First-principles data

As substituting for Si at the Σ9 (221)[1-10] symmetric tilt grain boundary in diamond-cubic Si, charge 0, one solute atom per 1.33 nm² by r2SCAN meta-GGA (remark: not checked against measurements; a carrier is delocalized, so it depends on the cell's size) => E_seg,min (from a bulk Si substitutional site, negative if bound) -0.18 eV